Task: estimate the HSE06@PBE result for Na3SbSeS3 (R3m, rhombohedral) (-2.25% biaxial strain in the (0001) plane).
Answer: calculated direct gap E_g,dir 2.801 eV

Q: What does HSE06@PBE give for Ga3Al2BN6 (Cm, monoclinic)?
A: The calculated direct gap E_g,dir is 4.384 eV.

Q: What does GW (G₀W₀@PBE) give for wurtzite MgTe (P6_3mc, hexagonal)?
A: The calculated direct gap E_g,dir is 3.713 eV.
In the lab, MgTe (P63mc) shows a band gap of 3.49 eV (β, wurtzite, direct).

Task: estimate the HSE06@PBE result for InHF2 (P4/mmm, tetragonal) (-1.5% biaxial strain in the (001) plane).
Answer: calculated direct gap E_g,dir 3.868 eV

Q: What does DFT-PBE give for Pb3Ti2SnO9 (Cm) (+1.5% biaxial strain in the (001) plane, other dimensions held)?
A: The calculated direct gap E_g,dir is 2.190 eV.

Task: estimate the hybrid DFT (HSE06) result for NaLiAs2Se4 (Cm, monoclinic) (-1% uniaxial strain along [010]).
Answer: calculated direct gap E_g,dir 0.899 eV

Task: estimate the HSE06@PBE result for Hf3S4Se2 (P-3m1) (+1.5% biaxial strain in the (0001) plane).
Answer: calculated direct gap E_g,dir 2.360 eV

Task: estimate the HSE06+D3(BJ)-ATM result for In2WO6 (P4_2/mnm, tetragonal) (+1% biaxial strain in the (001) plane).
Answer: calculated direct gap E_g,dir 2.945 eV

Task: estimate the PBE0@PBE result for wurtzite ZnS (P63mc) (+3.6% shear strain between [11-20] and [1-100]).
Answer: calculated direct gap E_g,dir 3.870 eV
Experimentally, unstrained ZnS (2H, P63mc) has a band gap of 3.91 eV (2 K, gap at Gamma).

Q: What does revPBE give for Ga3PAs2 (P3m1)?
A: The calculated direct gap E_g,dir is 0.595 eV.

Task: estimate the HSE06@PBE result for beta-CsCl.
Answer: calculated direct gap E_g,dir 6.204 eV
Measurements on CsCl (Pm-3m) find a band gap of 8.2 eV.

Q: What does DFT-PBEsol give for Ge2SnTiO6 (R3m, rhombohedral)?
A: The calculated direct gap E_g,dir is 1.961 eV.

Q: What does RPBE give for Ge2Si (P3m1) (+2% uniaxial strain along [11-20], other dimensions held) (remark: doubtful: the gap is so narrow that the bands may be crossed or inverted)?
A: The calculated direct gap E_g,dir is 0.042 eV.

Task: estimate the DFT (r2SCAN) result for BaSrZr2O6 (Pmm2, orthorhombic) (-0.5% uniaxial strain along [010]).
Answer: calculated direct gap E_g,dir 4.127 eV

Task: estimate the GW (G₀W₀@PBE) result for RbBr (Pm-3m, cubic).
Answer: calculated direct gap E_g,dir 7.044 eV
In experiments on RbBr (rocksalt, Fm-3m), the band gap is 7.4 eV.

Q: What does HSE06@PBE give for CdHgS2 (R3m, rhombohedral) (+2.4% biaxial strain in the (0001) plane, other dimensions held)?
A: The calculated direct gap E_g,dir is 0.885 eV.